Crystal & Case & Theory & Remark & log10 of the reactive uptake coefficient at 300 °C, excluding site blocking by the layer \\
\hline
Si₂Cl₆* dissociation to SiCl₂SiCl₃* + Cl* on the (110) face of Si-terminated Mo₃Si carrying 3.0 CO per nm² & surface cell area 1.35 nm² & harmonic transition-state theory on rev-vdW-DF2 & this method missed its lab check on clean surfaces' barriers; any barrier to entering the layer is left out; DFT didn't follow the whole path; may be too fast, as any rise to the separated fragments isn't counted & -0.4 \\